First-principles data

DFT-HSE06 gives amorphous Si72Al17Sc11 oxide (remark: a learned potential made the glass) a calculated energy gap including band tails of 5.98 eV. DFT-r2SCAN predicts that melt-quenched amorphous SiO2–B2O3 (90.7 mol% SiO2, 9.3 mol% B2O3) (remark: a learned potential made the glass) has an εs of 3.77. r2SCAN+rVV10 gives melt-quenched amorphous SiO2–Y2O3–Al2O3 (63.9 mol% SiO2, 26.5 mol% Y2O3, 9.5 mol% Al2O3) (remark: a learned potential made the glass) a ρ of 3.694 g/cm3, a Young modulus of 92.2 GPa, a mean number of nearest neighbours around a cation of 5.08, an average nearest-neighbor bond length of 2.007 Å and a formation energy per atom of -3.37 eV atom⁻¹. r2SCAN+rVV10 predicts that melt-quenched amorphous TiO2–Ta2O5–Nb2O5 (75.8 mol% TiO2, 20.5 mol% Ta2O5, 3.7 mol% Nb2O5) (remark: a learned potential made the glass) has a ρ of 5.420 g/cm3, a Young modulus of 105 GPa, a mean number of nearest neighbours around a cation of 5.58, an average nearest-neighbor bond length of 1.944 Å and a formation energy per atom of -3.16 eV atom⁻¹. r2SCAN+rVV10 gives melt-quenched amorphous In2O3–Al2O3–SnO2 (49.5 mol% In2O3, 37.4 mol% Al2O3, 13.1 mol% SnO2) (remark: a learned potential made the glass) a ρ of 5.630 g/cm3, a Young modulus of 124 GPa, a mean number of nearest neighbours around a cation of 5.27, an average nearest-neighbor bond length of 2.025 Å and a formation energy per atom of -2.35 eV atom⁻¹. DFT-r2SCAN predicts that amorphous Al37Hf35La28 oxide (remark: a learned potential made the glass) has an εs of 17.3. r2SCAN with HSE06's shift predicts that melt-quenched amorphous Al2O3–SiO2 (53.8 mol% Al2O3, 46.2 mol% SiO2) (remark: a learned potential made the glass) has a calculated Eg (Tauc) of 5.92 eV and a refractive index at a wavelength of 633 nm of 1.633. r2SCAN+rVV10 gives melt-quenched amorphous Si0.62B0.38O0.87N0.63 (remark: a learned potential made the glass) a ρ of 2.255 g/cm3, a Young modulus of 93.1 GPa, a mean number of nearest neighbours around a cation of 3.56, an average nearest-neighbor bond length of 1.595 Å and a formation energy per atom of -1.94 eV atom⁻¹. r2SCAN+rVV10 predicts that melt-quenched amorphous Si92N8 (2.439 g/cm3) (remark: a learned potential made the glass) has a Young modulus of 126 GPa, an average nearest-neighbor bond length of 2.275 Å, a formation energy per atom of 0.126 eV atom⁻¹ and a mean normal stress (positive in compression) of 1.7 GPa. r2SCAN with HSE06's shift predicts that melt-quenched amorphous Ge17Sb35Se48 (at.%) (remark: a learned potential made the glass; this method failed a lab check: Tauc gap, between like materials) has a calculated Eg (Tauc) of 0.932 eV. r2SCAN with HSE06's shift gives amorphous Sb46Se54 (remark: a learned potential made the glass) a refractive index at a wavelength of 1550 nm of 3.748. DFT-r2SCAN gives melt-quenched amorphous Al2O3–HfO2 (58.7 mol% Al2O3, 41.3 mol% HfO2) (remark: a learned potential made the glass) an εs of 10.8.